First-principles data

According to r²SCAN+rVV10, Bi3Te2S2 [C2/m] has a transport spin polarization (negative if minority spins dominate) of 0.00 %, a root mean square Fermi velocity of 5.00 10⁵ m/s, a smallest principal value of the plasma frequency tensor of 1.92 eV, a ρλ product of 29.8 10⁻¹⁶ Ω m², a product of bulk resistivity and mean free path along the most favourable axis of 22.5 10⁻¹⁶ Ω m² and a worst-axis ρλ product of 60.8 10⁻¹⁶ Ω m².

According to r²SCAN, Ta3Co5B2 [P4/mbm] has a cell volume per atom of 11.5 Å^3/atom.

At the r²SCAN with the coupling to phonons level, 211 MAX phase Hf2AlC shows a γ (r2SCAN) of 3.17 mJ/(mol K²).

At the r²SCANh level, Ca2MoO5 [C2] shows an ε(0) of 9.4.